PBE+D3(BJ) predicts that Sn3SSe5 (space group P3m1, trigonal) (-4.5% uniaxial strain along [0001]) has a mean atomic volume of 24.2 Å^3/atom.